Calculated properties

compound & space group & case & method & remark & result \\
\hline
ordered InP0.5Sb0.5 & Cm, #8 & - & PET-OMAD-S (machine-learned potential) & - & elastic Debye temperature 221.7 K \\
Al3B2N5 & R3m, #160 & - & PBE0+SOC & - & theoretical smallest direct gap 6.059 eV \\
TaWN2 (tantalum tungsten nitride) & Cmc21, #36 & - & LDA & - & density of states within about 0.2 eV of the Fermi level 0.398 states/eV per atom \\
BaAu3In intermetallic & I4mm, #107 & - & r2SCAN & - & volume 26 Å³/atom \\
Sr3Sc2O6 (strontium scandium oxide) & I4/mmm, #139 & biaxial ε_∥ = -2.4%, (001) plane & PBEsol & doubtful: two programs disagree under PBEsol & energy relative to the unstrained cell 13.08 meV/atom \\
2H-NbS2 & P63/mmc & +2.4% biaxial strain in the (0001) plane, other dimensions held & rVV10 & - & density of states within about 0.2 eV of the Fermi level 1.062 states/eV per atom; energy relative to the unstrained cell 16.10 meV/atom; mean in-plane stress, positive in tension 5.050 GPa \\
Au3InSnBi intermetallic & R3, #146 & sheared by +1.8% between the [11-20] and [1-100] axes & HISS+SOC & - & density of states within about 0.2 eV of the Fermi level 0.297 states/eV per atom; energy relative to the unstrained cell 0.228 meV/atom; shear stress 0.160 GPa \\
ordered Mg0.5Hg0.5Te & P-4m2, #115 & biaxial ε_∥ = +1%, (001) plane & B3LYP+SOC & - & theoretical band gap 1.2 eV \\